We ran r2SCAN on Mn7NiN2 in P4/mmm (in the Mn7PdN2 lattice) (remark: doubtful: the run may have ended in a false, metastable or unconverged electronic or spin state) and found that its density of states within about 0.2 eV of the Fermi level is 0.865 states/eV per atom, its spin polarisation near the Fermi level is 20.48 % and its largest spin moment on one atom is 2.845 μB.

When Al8P5As3 in Amm2 is calculated with LDA, the hole mass (harmonic mean over directions) is 0.314 m_e.